Calculated properties

NiAl [Pm-3m], (110) cleavage through a layer of substitutional Al on Ni sites, 2.16 Al per nm² or 1 per 4 primitive cells of the plane, neutral cell, cut between atomic planes 2.02 Å apart, with Ni and Al outermost on both sides, with Al on the relaxed surface after cleaving by r2SCAN meta-GGA → work function (of the face with Al) 4.64 eV
Y(11-20) [P6_3/mmc], 16.6 Å thick slab, relaxed (1×1) surface, cleaved between atomic layers 1.84 Å apart by r2SCAN meta-GGA (remark: a lower, probably false magnetic state was set aside) → work function 3.03 eV; vs lab value: Y (hcp, P63/mmc): work function 3.1 eV (polycrystal)
TiN [Fm-3m], Ti-ended (111) surface, unreconstructed by GGA-PBEsol (remark: not checked against measurements) → work function 4.70 eV
Ru [P63/mmc], cleavage through a sheet of Cu on Ru sites in the (0001) plane, 7.9 Cu per nm² or 1 per 2 primitive cells of the plane, neutral cell, cut between atomic planes 2.13 Å apart, with Cu on the relaxed surface after cleaving by r2SCAN meta-GGA (remark: r2SCAN probably overstates the clean faces' magnetism) → work function (of the face with Cu) 4.71 eV
Cu3Pt(1 1 1) [Pm-3m], L1₂, relaxed 1×1 slab of 17.0 Å, cleaved across planes 2.13 Å apart, symmetric mixed Cu-Pt terminations by r2SCAN meta-GGA → work function 5.00 eV
TaN [P-6m2], cleavage through a sheet of Si on N sites in the (10-10) plane, WC-type structure, 2.95 Si per nm² or 1 per 4 primitive cells of the plane, neutral cell, cut between atomic planes 1.70 Å apart, with N outermost on one side and Ta on the other, with Si on the relaxed surface after cleaving by r2SCAN meta-GGA (remark: r2SCAN probably overstates the clean faces' magnetism; the clean faces are a reconstruction, which may need heat to form) → work function (of the face with Si, on the side cut with Ta outermost) 4.77 eV
Pt(1 3 2) [Fm-3m], unreconstructed (111) vicinal by RPBE on rescaled PBEsol geometries (remark: not checked against measurements) → work function 5.31 eV; vs lab value: Pt (Fm-3m): work function 5.7 eV
V(1 0 0) [Im-3m], 16.4 Å thick slab, relaxed (1×1) surface, cleaved between atomic layers 1.49 Å apart by r2SCAN meta-GGA (remark: r2SCAN probably overstates the clean faces' magnetism) → work function 3.80 eV; vs lab value: V (bcc, Im-3m): work function 4.3 eV (photoelectric emission)
Ni(1 0 0) [Fm-3m], without surface reconstruction by RPBE on rescaled PBEsol geometries (remark: not checked against measurements) → work function 4.71 eV; vs lab value: work function 4.9 eV ((100) face)
Co [P63/mmc], (3-1-20) surface, unreconstructed, terrace ending in a close pair of planes, vicinal to (10-10), second lowest-energy edge termination in PBEsol, whose least coordinated atom is Co with 5 neighbours by r²SCAN+rVV10 on rescaled PBEsol geometries (remark: not checked against measurements) → work function 4.31 eV; vs lab value: Co (hcp, P63/mmc): work function 5 eV
Cu [Fm-3m], (111) cleavage through a layer of substitutional Ag on Cu sites, Ag at the cleaved surface after relaxation, Ag areal density 6.03 nm⁻², i.e. 1 per 3 in-plane primitive cells, uncharged cell, interlayer spacing 2.06 Å at the cut by r2SCAN meta-GGA → work function (of the face with Ag) 4.77 eV